First-principles data

DFT-r2SCAN run on Ca5YPd6 (Cmmm) finished: resistivity times mean free path along worst axis = 23.8 ×10⁻¹⁶ Ω m²